Simulation summary

- NbRu intermetallic (space group Cmcm, #63): mTASK computed band gap 0.00 eV
- Ba2Zn2GePb (space group Amm2, #38): GGA-PBEsol computed band gap 0.00 eV
- Ag3In (space group I4/mmm): HSE computed band gap 0.00 eV
- Hg4SSeTe2 (space group R3m, #160): HSE computed band gap 0.00 eV
- MgAg6Al intermetallic (space group P4/mmm, #123): HSE computed band gap 0.00 eV
- ZnPb3Sn2Te6 (space group C2/m): GGA-PBEsol computed band gap 0.00 eV
- MnRh2Ga intermetallic (space group Fm-3m, #225), +1.5% axial strain in the [001] direction: r2SCAN+rVV10 computed band gap 0.00 eV
- SrPbSe2 (space group P4/mmm): r²SCAN computed band gap 1.19 eV
- Al2In5As5P2 (space group R3m, #160): HSE computed band gap 1.05 eV
- Sc2AlN3 (scandium aluminum nitride) (space group C2/m, #12), strained +0.75% in shear between [010] and [100]: HSE computed band gap 1.39 eV
- AgInTe2 (silver indium telluride) (space group C2/m, #12): HSE computed band gap 0.00 eV [experimental value: AgInTe2 (I-42d): band gap = 1.0 eV (bulk)]
- Al2ScCNO (space group R-3m, #166): LDA (remark: doubtful: the gap is so narrow that the bands may be crossed or inverted) computed band gap 0.08 eV
- CdHgZn6Se8 (cadmium mercury zinc selenide) (space group P3m1, #156), keeping the CdHgZn6S8 lattice: r²SCAN computed band gap 1.05 eV
- Ge6SeS5 (space group Cm): ωB97X computed band gap 3.63 eV
- AuB3 (space group P-6m2), on the lattice of IrB3: r²SCAN computed band gap 0.00 eV
- Mn4HgSeTe4 (space group I-4), on the lattice of Cd4HgSeTe4: MS0 computed band gap 0.37 eV